Simulation summary

Task: estimate the r2SCAN meta-GGA result for FrRhF$_{6}$ (space group R-3).
Answer: sizes of spin moments (with spin-orbit coupling, Rh) 1.01 μB

Task: estimate the r2SCAN meta-GGA result for RaYbF$_{5}$ (space group C2/c).
Answer: sizes of spin moments (with spin-orbit coupling, Yb) 0.89 μB and net spin moment (with spin-orbit coupling) 0.92 μB per formula unit

Q: What does r²SCAN+U give for Sr$_{2}$TiTaO$_{6}$ (space group P4/mmm)?
A: The sizes of spin moments (with spin-orbit coupling, Ti) is 0.45 μB.

Q: What does r2SCAN meta-GGA give for Na$_{3}$Y$_{2}$PuS$_{6}$ (space group C2/m)?
A: The sizes of spin moments (with spin-orbit coupling, Pu) is 4.55 μB and the net spin moment (with spin-orbit coupling) is 4.86 μB per formula unit.

Q: What does r²SCAN+U give for Tl$_{2}$FeSnF$_{6}$ (space group Pmmn)?
A: The sizes of spin moments (with spin-orbit coupling, Fe) is 3.44 μB.

Q: What does r²SCAN+rVV10 give for monoclinic CeRb2CsI8 (space group P2/m)?
A: The sizes of spin moments (with spin-orbit coupling, Ce) is 0.27 μB and the net spin moment (with spin-orbit coupling) is 0.19 μB per formula unit.

Q: What does r²SCAN+rVV10 give for CoCr3Te8 (space group C2/m)?
A: The sizes of spin moments (with spin-orbit coupling, Co) is 0.34 μB, the sizes of spin moments (with spin-orbit coupling, Cr) is 3.01 μB and the sizes of spin moments (with spin-orbit coupling, Te) is 0.13 μB.

Q: What does r2SCAN meta-GGA give for ThPu4H10 (space group I4/mmm)?
A: The sizes of spin moments (with spin-orbit coupling, Pu) is 4.21 μB.

Q: What does r²SCAN+U give for Mn$_{2}$SnF$_{8}$ (space group C2/m)?
A: The sizes of spin moments (with spin-orbit coupling, Mn) is 4.25 μB.

Q: What does r²SCAN+rVV10 give for VAt$_{2}$Cl (space group Cmcm)?
A: The sizes of spin moments (with spin-orbit coupling, V) is 1.96 μB and the net spin moment (with spin-orbit coupling) is 2.16 μB per formula unit.

Task: estimate the r2SCAN meta-GGA result for RbLiAmO$_{3}$ (space group Cmcm).
Answer: sizes of spin moments (with spin-orbit coupling, Am) 4.53 μB and net spin moment (with spin-orbit coupling) 4.84 μB per formula unit

Task: estimate the r2SCAN meta-GGA result for Hf$_{2}$Fe$_{2}$Al (space group Cmmm).
Answer: sizes of spin moments (with spin-orbit coupling, Hf) 0.22 μB, sizes of spin moments (with spin-orbit coupling, Fe) 2.11 μB and net spin moment (with spin-orbit coupling) 3.24 μB per formula unit